GGA-PBEsol run on VRu2Hf2N5 (I4/mmm, tetragonal) (remark: doubtful: the cells may be in different spin or electronic states, so their differences needn't come from the stated change) finished: mean density of states in a window of roughly ±0.2 eV centred on E_F = 0.601 states/eV per atom